[r²SCAN+D4] Cl₄O₃S₂ (No. 1), non-spin-polarized: theoretical density = 2.18 g/cm3
[r²SCAN+rVV10] CuGaITe (No. 156): theoretical density = 5.66 g/cm3, E_coh = 3.07 eV/atom
[r2SCAN] O₇Pb₂Rb₄Ti₃ (No. 2): theoretical density = 4.44 g/cm3, decomposition energy (negative if stable) = 40 meV/atom, E_coh = 4.98 eV/atom
[PBE] LiPd₂Sb₂Ti (No. 122): theoretical density = 7.06 g/cm3, E_coh = 3.91 eV/atom, D(E_F) = 0.67 per eV per atom
[r²SCAN+rVV10] LiMnS₂ (No. 122): theoretical density = 2.78 g/cm3, E_coh = 3.83 eV/atom, D(E_F) = 0.342 per eV per atom
[r2SCAN] As₂CdTe₂ (No. 20): theoretical density = 5.12 g/cm3, decomposition energy (negative if stable) = 122 meV/atom, E_coh = 2.38 eV/atom
[r²SCAN+D4] Br₃C₂NS₂ (No. 2): theoretical density = 3.01 g/cm3, decomposition energy (negative if stable) = 246 meV/atom
[r²SCAN+rVV10] ScCrO₃ (scandium chromite) (No. 148): theoretical density = 4.55 g/cm3, decomposition energy (negative if stable) = 53 meV/atom, E_coh = 6.45 eV/atom
[PBE] Cs₃BO₃ (cesium orthoborate) (No. 9), non-spin-polarized: theoretical density = 4.13 g/cm3, E_coh = 4.38 eV/atom
[PBE] Co₃Zn (No. 194): theoretical density = 8.71 g/cm3, decomposition energy (negative if stable) = 75 meV/atom, E_coh = 3.99 eV/atom, D(E_F) = 1.35 per eV per atom
[r2SCAN] Pa₆Rh₁₆Si₇ (No. 225): theoretical density = 11.59 g/cm3, decomposition energy (negative if stable) = 28 meV/atom, E_coh = 6.43 eV/atom, D(E_F) = 0.66 per eV per atom
[r²SCAN+D4] NbSeTe (No. 59): theoretical density = 6.76 g/cm3, D(E_F) = 0.591 per eV per atom
[r²SCAN+U] F₄NaNi (No. 71): theoretical density = 3.45 g/cm3, decomposition energy (negative if stable) = 57 meV/atom
[r2SCAN] pyrochlore O₇V₂Y₂: theoretical density = 5.21 g/cm3, decomposition energy (negative if stable) = 51 meV/atom, E_coh = 6.65 eV/atom
[r2SCAN] GeLaLiO₄ (No. 82): theoretical density = 5.16 g/cm3, E_coh = 5.62 eV/atom
[LDA] Al₃LaPt₂ (No. 191): theoretical density = 9.46 g/cm3, D(E_F) = 0.56 per eV per atom
[r2SCAN] Ca2ZnGe (Fm-3m): theoretical density = 3.81 g/cm3, decomposition energy (negative if stable) = 90 meV/atom, E_coh = 2.89 eV/atom, D(E_F) = 0.15 per eV per atom
[r2SCAN] Al₃Cu₂Zr (No. 191): theoretical density = 5.40 g/cm3, E_coh = 4.38 eV/atom, D(E_F) = 0.40 per eV per atom
[PBE] Rb2NiPdF6 (Fm-3m): theoretical density = 4.90 g/cm3, decomposition energy (negative if stable) = 34 meV/atom, E_coh = 3.71 eV/atom
[r2SCAN] LuAgSe2 (P212121): theoretical density = 7.65 g/cm3, decomposition energy (negative if stable) = 6 meV/atom, E_coh = 4.42 eV/atom; vs lab value: density 7.64 g/cm³ (orthorhombic, AgErSe2 type, X-ray density)
[PBE] ILaMgSn (No. 164): theoretical density = 4.52 g/cm3, decomposition energy (negative if stable) = 7 meV/atom, E_coh = 3.43 eV/atom
[r2SCAN] W2Ni2OsSi (Cmcm): theoretical density = 15.09 g/cm3, E_coh = 6.55 eV/atom, D(E_F) = 0.613 per eV per atom
[r2SCAN] AlP (Aem2): theoretical density = 2.21 g/cm3, decomposition energy (negative if stable) = 101 meV/atom, E_coh = 4.13 eV/atom; vs lab value: AlP (F-43m): density 2.38 g/cm³ (298 K), cohesive energy 4.21 eV per atom (atomisation enthalpy)
[r2SCAN] EuNiP (No. 194): theoretical density = 7.26 g/cm3, decomposition energy (negative if stable) = -72 meV/atom, E_coh = 4.50 eV/atom, D(E_F) = 1.12 per eV per atom
[r2SCAN] PZr₃ (No. 82): theoretical density = 6.37 g/cm3, decomposition energy (negative if stable) = 27 meV/atom, E_coh = 6.03 eV/atom, D(E_F) = 0.57 per eV per atom
[PBE] Os₂TaTi (No. 123): theoretical density = 16.32 g/cm3, decomposition energy (negative if stable) = 10 meV/atom, E_coh = 8.03 eV/atom, D(E_F) = 0.64 per eV per atom
[r²SCAN+rVV10] ClIZn (No. 25): theoretical density = 4.24 g/cm3, E_coh = 2.49 eV/atom
[r2SCAN] LiNaSe (No. 129): theoretical density = 3.02 g/cm3, decomposition energy (negative if stable) = -12 meV/atom, E_coh = 3.09 eV/atom
[r2SCAN] BeF₂ (beryllium difluoride) (No. 217): theoretical density = 1.63 g/cm3, E_coh = 5.34 eV/atom; vs lab value: BeF2 (amorphous): density 1.98 g/cm³; BeF2 (cristobalite): cohesive energy 4.94 eV per atom
[r2SCAN] Be₂Cu₂SiZr (No. 65): theoretical density = 6.02 g/cm3, decomposition energy (negative if stable) = 84 meV/atom, E_coh = 4.64 eV/atom, D(E_F) = 0.32 per eV per atom
[r2SCAN] layered perovskite F₄MgRb₂: theoretical density = 3.98 g/cm3, decomposition energy (negative if stable) = -9 meV/atom, E_coh = 4.33 eV/atom
[PBE] K₄MgSb₂ (No. 166): theoretical density = 2.17 g/cm3, decomposition energy (negative if stable) = 73 meV/atom, E_coh = 1.90 eV/atom